DFT results

## HfNb4SnC4 (R3m)
PBEsol, fully quasi-harmonic results
direction-averaged CLTE (PBEsol, full QHA, T = 300 K): 6.0 ppm/°C

## Hf3Al2 (P42/mnm)
PBEsol results
direction-averaged CLTE (PBEsol, full QHA, T = 300 K): 9.1 ppm/°C
fraction of the positive thermal expansion canceled by negative-Grüneisen modes at 300 K (PBEsol): 0.0 %

## Ti3ReB6 (Amm2)
PBEsol, fully quasi-harmonic results
direction-averaged CLTE (PBEsol, full QHA, T = 300 K): 5.9 ppm/°C

## V3PN (Cmcm)
PBEsol results
direction-averaged CLTE (PBEsol, full QHA, T = 300 K): 9.2 ppm/°C
fraction of the positive thermal expansion canceled by negative-Grüneisen modes at 300 K (PBEsol): 0.0 %
absolute value of the mean linear thermal expansion coefficient at 300 K (PBEsol): 8.8 ppm/°C

## C40 NbSi2 (P6222)
PBEsol, fully quasi-harmonic results
direction-averaged CLTE (PBEsol, full QHA, T = 300 K): 7.3 ppm/°C
expt.: linear thermal expansion coefficient = 11.7 10⁻⁶/K (273 to 1473 K)

## Y2ScTc (Pnma)
PBEsol results
direction-averaged CLTE (PBEsol, full QHA, T = 300 K): 9.0 ppm/°C
fraction of the positive thermal expansion canceled by negative-Grüneisen modes at 300 K (PBEsol): 0.0 %

## Zr3C2 (C2/c)
PBEsol results
direction-averaged CLTE (PBEsol, full QHA, T = 300 K): 5.1 ppm/°C
fraction of the positive thermal expansion canceled by negative-Grüneisen modes at 300 K (PBEsol): 0.0 %

## NaTmTl4Pb2 (I4/mmm)
PBEsol, fully quasi-harmonic results
direction-averaged CLTE (PBEsol, full QHA, T = 300 K): 31.3 ppm/°C

## Mg2Ir5BeB2 (P4/mbm)
PBEsol results
direction-averaged CLTE (PBEsol, full QHA, T = 300 K): 8.2 ppm/°C
fraction of the positive thermal expansion canceled by negative-Grüneisen modes at 300 K (PBEsol): 0.0 %

## Nd4Cu3Sb4As4 (P-42m)
PBEsol results
direction-averaged CLTE (PBEsol, full QHA, T = 300 K): 13.8 ppm/°C
PBEsol share of the thermal expansion from γ > 0 modes offset by γ < 0 modes at 300 K: 0.0 %

## SmPdP (P63/mmc)
PBEsol results
direction-averaged CLTE (PBEsol, full QHA, T = 300 K): 9.9 ppm/°C

## TbNiAl (P-62m)
PBEsol results
direction-averaged CLTE (PBEsol, full QHA, T = 300 K): 13.1 ppm/°C
PBEsol share of the thermal expansion from γ > 0 modes offset by γ < 0 modes at 300 K: 0.0 %

## Mg2Rh5ZnB2 (P4/mbm)
PBEsol results
direction-averaged CLTE (PBEsol, full QHA, T = 300 K): 9.8 ppm/°C
fraction of the positive thermal expansion canceled by negative-Grüneisen modes at 300 K (PBEsol): 0.0 %

## Mg2Zn3Si4As9 (C2)
PBEsol results
direction-averaged CLTE (PBEsol, full QHA, T = 300 K): 5.9 ppm/°C
fraction of the positive thermal expansion canceled by negative-Grüneisen modes at 300 K (PBEsol): 26 %

## La7Lu (Fm-3m)
PBEsol results
direction-averaged CLTE (PBEsol, full QHA, T = 300 K): 7.7 ppm/°C
fraction of the positive thermal expansion canceled by negative-Grüneisen modes at 300 K (PBEsol): 13 %

## TaRe (Pm-3m)
PBEsol, fully quasi-harmonic results
direction-averaged CLTE (PBEsol, full QHA, T = 300 K): 4.8 ppm/°C

## Mg2Pd5CdPb2 (I4/m)
PBEsol results
direction-averaged CLTE (PBEsol, full QHA, T = 300 K): 21.8 ppm/°C
fraction of the positive thermal expansion canceled by negative-Grüneisen modes at 300 K (PBEsol): 0.0 %

## L10 TaIr
PBEsol, fully quasi-harmonic results
direction-averaged CLTE (PBEsol, full QHA, T = 300 K): 7.3 ppm/°C

## zinc-blende RuC
PBEsol, fully quasi-harmonic results
direction-averaged CLTE (PBEsol, full QHA, T = 300 K): 2.1 ppm/°C

## NaBa2BiO (P4/mmm)
PBEsol, fully quasi-harmonic results
direction-averaged CLTE (PBEsol, full QHA, T = 300 K): 23.7 ppm/°C

## Mo3ZnGa2B3 (Cmcm)
PBEsol results
direction-averaged CLTE (PBEsol, full QHA, T = 300 K): 8.9 ppm/°C
fraction of the positive thermal expansion canceled by negative-Grüneisen modes at 300 K (PBEsol): 0.0 %

## Tm2GaGe2 (P4/mbm)
PBEsol results
direction-averaged CLTE (PBEsol, full QHA, T = 300 K): 16.2 ppm/°C
fraction of the positive thermal expansion canceled by negative-Grüneisen modes at 300 K (PBEsol): 0.0 %
PBEsol-calculated average linear TEC mismatch with a 21 × 10⁻⁶ K⁻¹ target at T = 300 K: 6.0 ppm/°C

## ordered Ba0.25Sr0.75 (Pm-3m)
PBEsol results
direction-averaged CLTE (PBEsol, full QHA, T = 300 K): 21.7 ppm/°C
fraction of the positive thermal expansion canceled by negative-Grüneisen modes at 300 K (PBEsol): 1 %

## Yb2RhCu3 (R-3m)
PBEsol, fully quasi-harmonic results
direction-averaged CLTE (PBEsol, full QHA, T = 300 K): 15.3 ppm/°C